Task: estimate the transition-state theory on HSE06-D3(BJ)//r²SCAN+rVV10 result for the reaction [C2H3O2]* + Ru(acac)2(CO)2 → [C2H3O2]Ru(acac)2(CO)* + CO (Ru(acac)2(CO)2 = bis(acetylacetonato)dicarbonylruthenium) at a full inhibitor layer of acetic acid (bound by AcOH + OH* → C2H3O2* + H2O; 3.4 per nm²) on amorphous SiO₂ surface bearing 4.1 OH groups per nm² (1.45 nm² surface unit cell, gas-phase pressure of 10 Pa) (remark: not checked against measurements; an unconfirmed saddle; crowded by its periodic images; one patch of a glass that a learned potential made; the separated products may be too high; the slab has a lower form; with estimated vibrations).
Answer: log10 of the net turnover frequency in s⁻¹ at 150 °C, neglecting competing reactions -19.1, log10 of the net turnover frequency in s⁻¹ at 250 °C, neglecting competing reactions -16.2 and log10 of the net turnover frequency in s⁻¹ at 350 °C, neglecting competing reactions -14.3

Task: estimate the transition-state theory on rev-vdW-DF2//r²SCAN+rVV10 result for the reaction Mo(CO)6 → MoC6O6(NH2)* (in which the surface's Si-N bond parts, with what it took from the surface in brackets) at a full inhibitor layer of HCOOH (bound by HCOOH + NH2* → CHO2* + NH3; 4.3 per nm²) on amorphous Si3N4 with 4.3 NH2 and 4.3 NH per nm² (1.16 nm² cell, gas at 10 Pa) (remark: not checked against measurements; its edge-sharing tetrahedra may be unusually reactive; one patch of a glass that a learned potential made; the slab has a lower form; with estimated vibrations).
Answer: log10 of the net turnover frequency in s⁻¹ at 150 °C, neglecting competing reactions -14.1, log10 of the net turnover frequency in s⁻¹ at 250 °C, neglecting competing reactions -11.8 and log10 of the net turnover frequency in s⁻¹ at 350 °C, neglecting competing reactions -10.3